compound	space group	case	method	result
Y$_{2}$PoTe	P4/mmm, no. 123	-	optPBE-vdW	volume 30.9 Å³ per atom
CaPtH4	Immm	(100) surface, 3.9 Å film	PBEsol	theoretical E$_{g}$ 2.55 eV